r²SCAN predicts that zirconium diphosphide (Pnma, No. 62) has an elastic tensor component C11 of 229 GPa, an elastic tensor component C12 of 66.2 GPa, an elastic tensor component C13 of 74.8 GPa, an elastic tensor component C22 of 245 GPa, an elastic tensor component C23 of 75.1 GPa and an elastic tensor component C33 of 283 GPa.